formula & space group & case & functional & remark & result \\
\hline
Mg3BN3 & P63/mmc & Pt substituting for B, 1 in 6 & MS-PBEl & doubtful: it includes the strain energy of another functional's geometry & substitution energy E$_{sub}$ 4.64 eV \\
Pb$_{3}$S$_{2}$Se(010) & P2$_{1}$/m, No. 11 & slab thickness = 8.4 Å & DFT (PBEsol) & - & IP 4.60 eV \\